DFT results

HSEsol gives MnNbAl (space group P6₃/mmc) a calculated E_gap of 0.0 eV.

BEEF-vdW gives YPd3Al2 (space group P6/mmm) a calculated E_gap of 0.0 eV.